When the gas-phase conversion of NbCl5 to Nb(SiCl3)Cl4 via silylation by Si2Cl6 with release of SiCl4 is calculated with CCSD(T)//ωB97X-D3(BJ) (remark: not checked against measurements), the H(products) − H(reactants) at 298 K is 4.2 kJ/mol. When the dissociation of adsorbed N2O to adsorbed NO and N on Ru(0001) with 2.5 preadsorbed acetylacetonate ligands per nm² (1.59 nm² cell, acac: acetylacetonate) is calculated with rev-vdW-DF2 (remark: not checked against measurements), the reaction energy at infinite separation of the adsorbed species is -1.85 eV. We ran RPBE on a regular Hf-O bond near the interface of the (100) face of orthorhombic Hf0.5Zr0.5O2 on amorphous SiO2 (0.2 Å into the orthorhombic Hf0.5Zr0.5O2 from interface 1, total charge 0, reaction: among the atoms of Hf-O + HF, a step that breaks Zr-O, Hf-O, Hf-O, Hf-O, Si-O and F-H and forms Zr-O, Hf-O, Hf-O, Si-F and O-H) (remark: one path at one site in one model; a more direct path may be much lower; an end point may not be fully relaxed; not checked against measurements) and found that its energy barrier from the initial state to the transition state is 1.36 eV. When vacancy-mediated hafnium diffusion in MoN in No. 62 (Mo-site substitution plus Mo vacancy, b < c < a cell convention, element-rich limits at the elemental phases or spontaneous vacancy onset, ignoring other compounds) is calculated with optB86b-vdW on r2SCAN geometries (remark: the same calculation in r2SCAN missed its lab check; the perfect host can distort, which makes this less sure; a structure wasn't relaxed in its final electronic state; diffusion in real samples may be far faster), the activation energy for diffusion including vacancy formation in the molybdenum-rich limit is 3.86 eV and the activation energy for diffusion including vacancy formation in the nitrogen-rich limit is 2.78 eV.